At the DFT (PBEsol) level, NbMnFe [Imma] shows a formation energy of -0.2 eV per atom.
At the RPA@r²SCAN level, Ca2AuO3 [C2/m] shows a formation energy of -2.1 eV per atom.
At the DFT (PBEsol) level, beta-CuCNS [R3m] shows a formation energy of 0.2 eV per atom.
At the MS-PBEl level, CuKC2 [P42/mmc] shows an onset of strong absorption (10 per μm) of 2.471 eV, a reflectance at 589 nm of 16.16 %, a refractive index at 589 nm of 2.345, an extinction coefficient at 589 nm of 0.004, a refractive index at 193 nm of 1.447 and an extinction coefficient at 193 nm of 0.445.
At the SevenNet-0 (machine-learned potential) level, GaAgCuRuSc4 [R3m] (1/1 SL) shows a volume of 18 Å³ per atom.
According to PET-MAD-S 1.6 (machine-learned potential), Hf3Zr3Ge2N [P-31m] (2 + 2 superlattice) has a bulk modulus of 105 GPa.
According to DFT (r2SCAN), Ti2Ge [I4/mcm] (remark: doubtful: the average over energy may be far from the value at the Fermi level itself, and can even change the other way) has a density of states within about 0.4 eV of the Fermi level of 0.566 states/eV per atom.
At the DFT (r2SCAN) level, Fe2CoMn [P4/mmm] (4/4 SL) shows a net magnetic moment of 2.1 μB per atom.